Computed values

Compound & Theory & Remark & Result \\
\hline
reaction Ir(CH2CHCHCH2)(Cp)* + H* → Ir(CH2CHCHCH2)* + CpH* on Ir(111) & harmonic transition-state theory on r2SCAN+rVV10//rev-vdW-DF2 & the same calculation in rev-vdW-DF2 missed its lab check on barriers; the path may rise further; only an estimate, as no saddle converged & log10 of the forward reaction rate per site in s⁻¹ at unit coverages and 200 °C 2.9; log10 of the forward reaction rate per site in s⁻¹ at unit coverages and 300 °C 4.8; log10 of the forward reaction rate per site in s⁻¹ at unit coverages and 400 °C 6.1; log10 k_b (s⁻¹ per site, unit coverages) at 300 °C -18.0 \\
the reaction Si(CH3)3(N(C(CH3)(NCH3))(CH3))* → Si(CH3)2(N(C(CH3)(NCH3))(CH3))* + CH3* on Cu(111) & harmonic transition-state theory on RPBE//rev-vdW-DF2 & the reactant is unbound in this method, so this means little & base-10 logarithm of the forward reaction rate constant in s⁻¹ at 200 °C -12.8; base-10 logarithm of the forward reaction rate constant in s⁻¹ at 300 °C -8.6; base-10 logarithm of the forward reaction rate constant in s⁻¹ at 400 °C -5.6 \\
CH3CHCHCH2* → CH2CHCHCH2* + H* on Ru(10-11) & harmonic transition-state theory on optB88-vdW//rev-vdW-DF2 & the same calculation in rev-vdW-DF2 missed its lab check on barriers & base-10 logarithm of the forward reaction rate constant in s⁻¹ at 200 °C 9.9; base-10 logarithm of the forward reaction rate constant in s⁻¹ at 300 °C 10.5; base-10 logarithm of the forward reaction rate constant in s⁻¹ at 400 °C 10.8; log10 k_b (s⁻¹ per site, unit coverages) at 300 °C 6.6 \\
the reaction Ta(CH3)3Cl2* + H* → Ta(CH3)3Cl* + HCl* on Al-terminated Al3Ta(110) & harmonic transition-state theory on RPBE//rev-vdW-DF2 & an adsorbed state has a lower form, perhaps behind a barrier; only an estimate, as no saddle converged & log10 of the forward reaction rate per site in s⁻¹ at unit coverages and 200 °C 0.5; log10 of the forward reaction rate per site in s⁻¹ at unit coverages and 300 °C 2.4; log10 of the forward reaction rate per site in s⁻¹ at unit coverages and 400 °C 3.8 \\